## a-InGaZnO (In:Ga:Zn = 3:1:1), Zn atom (with a share of the trapped electrons; neighbours O at 1.95 and 2.04 Å; H at 1.68 Å; nearest metal In at 2.57 Å; 1.68 Å from the defect) at an O vacancy holding one H (charge -1; as H on metal; the missing O was bonded to 2 In and 2 Zn; nearest metals Zn at 1.7 Å, Zn at 1.9 Å, In at 2.4 Å, Zn at 2.5 Å and Ga at 3.2 Å)
r²SCAN results
remark: not checked against measurements; a learned potential made the glass; it may ionize in a larger cell; metals trap two of the electrons, and in HSE06 such forms are almost never as stable as charge +1; includes a lasting rearrangement of the glass; without the cell's charged background, about 0.2 eV higher per unit of positive charge; with the core hole its sign may differ
initial-state Zn 1s binding-energy shift (relative to its element's mean in the defect-free film): 1.13 eV
initial-state Zn 1s binding-energy shift (relative to the same atom without the defect): 1.12 eV

## cubic zinc-blende ZnS with 8.33% of the cations substituted by Ca, cell and ions relaxed to zero stress, single Zn44Ca4S48 SQS cell
HSE06 on r2SCAN+rVV10 geometries results
remark: this method missed its lab check
calculated band gap (counting any defect levels): 3.42 eV